Calculations on the elementary step Mo(NH)(CO)3* → Mo(NH)(CO)2* + CO* on the Mo/N termination of β-Mo2N(001) with optB88-vdW//rev-vdW-DF2 (remark: this method puts whole depositions too far uphill) yield a reaction energy with each species adsorbed separately of -0.10 eV. Calculations on Al(C2H5)3* + RhCl3* → Al(C2H5)3Cl* + RhCl2* on RhAl(110) (Al/Rh termination) with rev-vdW-DF2 (remark: this method puts whole depositions too far uphill) yield a reaction energy with each species adsorbed separately of -0.31 eV. Calculations on the reaction BH3* → BH2* + H* on Ir(111) with rev-vdW-DF2 (remark: not checked against measurements) yield a reaction energy with each species adsorbed separately of 0.00 eV. Calculations on the reaction SiCl* → Cl* + Si* on Sc/Si-terminated ScSi(010) (axes c < a < b) with rev-vdW-DF2 (remark: not checked against measurements; a bond is so stretched that an adsorbate may be little more than its pieces; the program warned about an electronic state) yield a reaction energy with each species adsorbed separately of -1.16 eV. With rev-vdW-DF2//r2SCAN+rVV10, we obtain for the reaction SiHMe3 → SiMe3* + H* (dissociative adsorption) on clean Ru(0001) (lateral cell area of 1.01 nm²) (remark: not checked against measurements) an E(product) − E(separated reactants) of -1.75 eV. Calculations on the reaction Rh(CH3C(O)CHC(CH2)O)(C2H4)2* → Rh(C2H4)2* + CH3C(O)CHC(CH2)O* on Rh(211) with RPBE//rev-vdW-DF2 (remark: this method puts whole depositions too far uphill; a pose with a barely broken bond is lower) yield a reaction energy with each species adsorbed separately of -0.62 eV. Calculations on the reaction MoO2Cl2 → MoOCl2* + O* at a full inhibitor layer of aniline (bound by aniline → C6H6N* + H*; 4.5 per nm²) on pristine C54-TiSi2(001) (slab cell with a surface area of 1.57 nm²) with rev-vdW-DF2//r2SCAN+rVV10 (remark: not checked against measurements; the slab has a lower form) yield a reaction energy from the separated reactants to the adsorbed products of -0.63 eV. With r2SCAN+rVV10//rev-vdW-DF2, we obtain for CH2CH* → C2H2* + H* on Ni(111) (remark: not checked against measurements) a reaction energy with each species adsorbed separately of -0.66 eV.